crystal  space group  system  method  remark  result
Ga2Al2Mn3YO12  C2/m  -  r2SCAN+rVV10  not the ground state  atomic volume 10 Å³/atom
Cd2ZnMg3S4Se2  P1  -  SCAN0  -  calculated band gap Eg 4.1 eV
ordered PbSe0.5Te0.5  I41/amd  (100) slab, film thickness 12.6 Å  PBEsol  -  surface energy σ 0.2 J m-2
Mg3Au2Zn  P4/mmm  neutral Au vacancy, 24-atom cell, from the pure elements  PET-OMat-S (machine-learned potential)  -  E_form 1.3 eV